First-principles data

BaTaSe<sub>3</sub> (space group P2<sub>1</sub>/c); r²SCAN+rVV10; mean Bader basin volume (Ba) 27.7 Å³; mean Bader basin volume (Ta) 15.0 Å³; mean Bader basin volume (Se) 31.6 Å³
Sc<sub>12</sub>Ni<sub>5</sub>Al (space group Immm); DFT-r2SCAN; field gradient Vzz (Al) 1.04 ×10²¹ V/m²; field gradient's asymmetry (Al) 0.41; quadrupole coupling size (Al) 3.70 MHz; highest NQR line (Al) 1.08 MHz
MoMn<sub>3</sub>N (space group Pm-3m); DFT-r2SCAN; electrons per atom (filled shells, Mo 4d) 5.5; band centre from the Fermi level (filled shells, Mo 4d) -1.86 eV; electrons per atom (filled shells, Mn 3d) 5.6; band centre from the Fermi level (filled shells, Mn 3d) -2.59 eV; electrons per atom (filled shells, N 2p) 4.3; band centre from the Fermi level (filled shells, N 2p) -6.19 eV
ZnBeSe<sub>2</sub> (space group R3m); DFT-r2SCAN; nearest neighbours (Be–Se) 2.22 Å; nearest neighbours (Zn–Se) 2.40 Å
La<sub>2</sub>Cu<sub>3</sub>GaGe<sub>4</sub> (space group P-4m2); DFT-r2SCAN; reflectance (450 nm) 55 %; reflectance (550 nm) 56 %; reflectance (633 nm) 55 %; reflectance (650 nm) 55 %
CoMnP4O12 (space group C2/c); r²SCAN+U; electrons per atom (filled shells, O 2p) 5.0; band centre from the valence band top (filled shells, O 2p) -4.26 eV
CsSn (space group P-43n); DFT-r2SCAN; mean electron mass 2.50 electron masses
Ca<sub>2</sub>SnO<sub>4</sub> (space group Pccn); DFT-r2SCAN; energy of formation -2.66 eV per atom
Rb₂PtCl₆ (space group Fm3̄m); r²SCAN+rVV10; mean electron mass 0.72 electron masses
Ac<sub>2</sub>RuO<sub>6</sub> (space group P2<sub>1</sub>/c); DFT-r2SCAN; other spins edge below the valence band top 0.79 eV; other spins edge above the conduction band bottom 0.52 eV
Cs3Ca2PbF9 (space group P-3m1); DFT-r2SCAN; mean Bader basin volume (Cs) 34.3 Å³; mean Bader basin volume (Ca) 11.5 Å³; mean Bader basin volume (Pb) 20.5 Å³; mean Bader basin volume (F) 16.6 Å³
LiNp<sub>4</sub>O<sub>12</sub> (space group P-1); r²SCAN+U; mean Bader charge (Li) 0.92 e; mean Bader charge (Np) 2.86 e; mean Bader charge (O) -1.03 e
Zr<sub>3</sub>NiIrPdAl<sub>3</sub> (space group P-6); DFT-r2SCAN; quadrupole coupling size (Ni) 14.0 MHz; highest NQR line (Ni) 7.02 MHz; field gradient Vzz (Pd) 15.8 ×10²¹ V/m²; field gradient's asymmetry (Pd) 0.00; quadrupole coupling size (Pd) 252 MHz; highest NQR line (Pd) 75.6 MHz
CuAg<sub>6</sub> (space group I4/mmm); DFT-r2SCAN (remark: metallic, and in good metals electrons carry most of the heat); bulk over shear modulus 3.58; longitudinal sound speed 3.82 km/s; transverse sound speed 1.72 km/s; mean sound speed 1.94 km/s; Debye temperature 228 K; minimum lattice thermal conductivity 0.63 W/(m K)
Mg<sub>2</sub>Pd<sub>2</sub>Au (space group C2/m); DFT-r2SCAN; interband ε2 (0.5 eV) 49; interband ε2 (0.75 eV) 37; interband ε2 (1 eV) 24; interband ε2 (1.25 eV) 14; interband ε2 (1.5 eV) 11; interband ε2 (2 eV) 8.5
SrMnO<sub>4</sub> (space group P2<sub>1</sub>/c); r²SCAN+U; field gradient Vzz (Sr) 5.01 ×10²¹ V/m²; field gradient's asymmetry (Sr) 0.41; quadrupole coupling size (Sr) 37.0 MHz; highest NQR line (Sr) 6.08 MHz; field gradient Vzz (Mn) 9.36 ×10²¹ V/m²; field gradient's asymmetry (Mn) 0.64